Calculated properties

Compound & System & Functional & S (900 K, doping 1e+18 cm⁻³) [uV/K] & S (900 K, doping 1e+19 cm⁻³) [uV/K] & S (900 K, doping 1e+20 cm⁻³) [uV/K] & S (900 K, doping 1e+21 cm⁻³) [uV/K] \\
\hline
chalcopyrite lithium gallium ditelluride & p-type transport & HSE06 + SOC & 628 & 431 & 249 & 102 \\